wurtzite zinc oxide, C substitutional on Zn, defect charge +2, C relaxes away from the ideal site by GGA-PBEsol (remark: rough, as an atom is too loosely held to be harmonic) → stretching force constant between C and O (the nearest O among the neighbors of C and of its starting site) 28.6 eV/Å², stretching force constant between C and O (the 2nd to 3rd nearest O among the neighbors of C and of its starting site) 25.7 eV/Å², stretching force constant between C and O (the 4th nearest O among the neighbors of C and of its starting site) -2.0 eV/Å²